amorphous InGaZnO4 (cooled at 270 K/ps), O atom (bonded to 2 In and 1 Ga at 1.92 to 2.21 Å), defect-free, quenched sample 4 by LAK on r2SCAN geometries (remark: such values missed their lab check; a learned potential made the glass; the sign means little, as η is near 1) => ¹⁷O NMR quadrupolar coupling parameter C_Q -4.76 MHz